{"compound": "short-circuited Cr(001)/BaTiO3(001)/Cr(001) capacitor with a tetragonal P4mm film", "system": "16 cation planes thick, ending in TiO2 below and BaO above, bcc Cr strained to fit the film, abrupt single-domain model, polarized away from the top interface, planes counted from the interface that the polarization points away from", "method": "r2SCAN+rVV10", "remark": "not checked against measurements", "out-of-plane polar cation–anion displacement in cation layer 13 [angstrom]": 0.11, "out-of-plane polar cation–anion displacement in cation layer 14 [angstrom]": 0.12, "out-of-plane polar cation–anion displacement in cation layer 15 [angstrom]": 0.10, "out-of-plane polar cation–anion displacement in cation layer 16 [angstrom]": 0.08}
{"compound": "tetragonal P4mm BaTiO3 (001) grown on a SrO-terminated SrRuO3(001) bottom electrode and capped with an Ir(001) top electrode, in short circuit", "system": "17 cation planes thick, ending in TiO2, cubic perovskite SrRuO3 and fcc Ir strained to fit the film, abrupt single-domain model, polarized away from the top interface, reached by spontaneous reversal from the opposite polarity, planes counted from the interface that the polarization points away from", "method": "r2SCAN+rVV10", "remark": "not checked against measurements", "out-of-plane polar cation–anion displacement in cation layer 13 [angstrom]": 0.13, "out-of-plane polar cation–anion displacement in cation layer 14 [angstrom]": 0.11, "out-of-plane polar cation–anion displacement in cation layer 15 [angstrom]": 0.13, "out-of-plane polar cation–anion displacement in cation layer 16 [angstrom]": 0.12, "out-of-plane polar cation–anion displacement in cation layer 17 [angstrom]": 0.09}
{"compound": "a shorted capacitor of tetragonal (P4mm) PbZr0.5Ti0.5O3 (001) between TiC(001) electrodes", "system": "16 cation planes thick, ending in (Zr,Ti)O2 below and PbO above, ordered alloy, rock-salt TiC strained to fit the film, abrupt single-domain model, polarized toward the top interface, planes counted from the interface that the polarization points away from", "method": "r2SCAN+rVV10", "remark": "not checked against measurements; the electrode is strained by up to 7.7%", "out-of-plane polar cation–anion displacement in cation layer 13 [angstrom]": 0.32, "out-of-plane polar cation–anion displacement in cation layer 14 [angstrom]": 0.39, "out-of-plane polar cation–anion displacement in cation layer 15 [angstrom]": 0.31, "out-of-plane polar cation–anion displacement in cation layer 16 [angstrom]": 0.34}